Calculated properties

formula & space group & case & functional & remark & surface formation energy [J/m²] \\
\hline
C15 YIr2 (110) surface & Fd-3m & - & PBEsol & - & 2.4 \\
La2Ni21B6 & Fm-3m & (100) surface & r2SCAN & - & 1.8 \\
Ag2HgGeTeS3 & Cm & (001) surface & r2SCAN+rVV10 & may be polar & 0.9 \\
Gd8CoAl7O24 (20-3) surface & P-1 & - & r2SCAN & - & 1.6 \\
Nb36CrSi23 (110) surface & Pmm2 & no spin & PBEsol & - & 2.4 \\
K2V3O8 & P4bm & (201) surface & r2SCAN & may be polar & 0.5 \\
Ag26ZnF27 (100) surface & Fm-3m & - & r2SCAN & - & 0.4 \\
AgAu5Ga (113) surface & P4/mmm & - & r2SCAN & - & 0.9 \\